Q: What does GGA-PBEsol give for Rh3Ni in I4/mmm?
A: The V/N is 12.8 Å³/atom.

Task: estimate the HSE result for a (100)-oriented tetragonal AuAsO₄ surface in I4̄ (slab thickness = 9.0 Å).
Answer: conduction band minimum below the vacuum level 5.72 eV

Task: estimate the r²SCAN result for a (010)-oriented monoclinic CsRbHOCl surface in Cm (slab thickness = 12.9 Å).
Answer: film thickness measured between the outermost atomic centers 11.31 Å and shortest nearest-neighbor distance 0.963 Å

Q: What does r²SCAN give for a (112̄0)-oriented rhombohedral ZnHfN₂ surface in R3̄m (slab thickness = 8.3 Å)?
A: The calculated energy gap is 1.66 eV.

Task: estimate the MACE-MPA-0 (machine-learned potential) result for orthorhombic Al₃SbAs₂ in Cmcm.
Answer: V/N 20.0 Å³/atom

Q: What does HISS give for monoclinic In₂MnZr₂S₆ in C2/m (remark: not the ground state)?
A: The magnetic moment is 0.45 μ_B/atom.

Task: estimate the HISS result for a (101)-oriented tetragonal Y₄ScS₄ surface in I4/m (slab thickness = 9.1 Å).
Answer: work function 2.81 eV

Task: estimate the LDA result for a Ti_Nb center in trigonal Hf₂NbC₃ in P3̄m1 (on 1 of 4 sublattice sites).
Answer: average DOS within approximately ±0.4 eV of the Fermi level 0.246 states/eV per atom

Task: estimate the optPBE-vdW result for CrPO5 in P4/n (remark: doubtful).
Answer: hole effective mass (harmonic mean over directions) 4.841 m₀

Q: What does r2SCAN+SOC give for a V_S⁰ center (4-fold site) in cubic Bi₅S₈ in F4̄3m (26-atom simulation cell)?
A: The average DOS within approximately ±0.4 eV of the Fermi level is 0.019 states/eV per atom.

Q: What does GGA-PBEsol give for hexagonal Hf₃PdCu₂Zn₃ in P6̄2m?
A: The formation energy per atom is -0.33 eV per atom.

Task: estimate the HSE result for Ti3GeN2 in P63/mmc.
Answer: average DOS within approximately ±0.4 eV of the Fermi level 0.339 states/eV per atom

Task: estimate the WC result for a (111)-oriented bcc sodium surface (slab thickness = 9.6 Å).
Answer: average DOS within approximately ±0.2 eV of the Fermi level 0.560 states/eV per atom

Task: estimate the PBEsol+DMFT result for a (100)-oriented tetragonal FeCoPd₂ surface in I4/mmm (slab thickness = 7.5 Å).
Answer: highest long-lived on-site d-electron moment in the paramagnetic (PM) phase 2.946 Bohr magnetons and largest instantaneous d-electron local moment 3.040 Bohr magnetons

Task: estimate the HISS result for a (112̄0)-oriented rhombohedral Cd₃ZnS₄ surface in R3m (slab thickness = 4.0 Å).
Answer: calculated energy gap 3.65 eV

Q: What does r2SCAN+rVV10 give for the (101) surface of Pt4NiAg in P4/mmm (10.7 Å film)?
A: The average DOS within approximately ±0.2 eV of the Fermi level is 0.753 states/eV per atom, the spin polarization near EF is -14.54 % and the maximum atom-resolved spin moment is 1.248 Bohr magnetons.